Simulation summary

HSE06 run on Ga vacancy near the interface of coherently strained Al₀.₂₅Ga₀.₇₅N on GaN(0001), 6.1 Å deep in Al₀.₂₅Ga₀.₇₅N, from interface 2 (N-polar (000-1) GaN against Al₀.₂₅Ga₀.₇₅N), 4-fold N coordinated (remark: one site in one model; a metastable level; the defect moves or rebonds away from this site; includes a wider rearrangement of the stack; not converged with the cell's size; this method missed its lab check; includes rebonding) finished: position of the vertical +3 → +2 level above the top of the valence band of GaN = 2.05 eV, ionic relaxation energy in charge state +2 after a vertical transition from charge state +3 = 1.08 eV, position of the vertical +2 → +3 level above the top of the valence band of GaN = -0.17 eV, ionic relaxation energy in charge state +3 after a vertical transition from charge state +2 = 1.13 eV, configuration coordinate displacement ΔQ for the +3/+2 transition = 4.2 amu^½ Å
HSE06 run on Ga vacancy near the interface of coherently strained Al₀.₅Ga₀.₅N on GaN(0001), in GaN, 6.2 Å from interface 1 (GaN (0001), Ga face, against Al₀.₅Ga₀.₅N), 4 N neighbours (remark: one site in one model; a metastable level; the defect moves or rebonds away from this site; this method missed its lab check; includes rebonding) finished: position of the vertical +3 → +2 level above the top of the valence band of GaN = 2.17 eV, ionic relaxation energy in charge state +2 after a vertical transition from charge state +3 = 1.26 eV, position of the vertical +2 → +3 level above the top of the valence band of GaN = -0.23 eV, ionic relaxation energy in charge state +3 after a vertical transition from charge state +2 = 1.14 eV, configuration coordinate displacement ΔQ for the +3/+2 transition = 13.6 amu^½ Å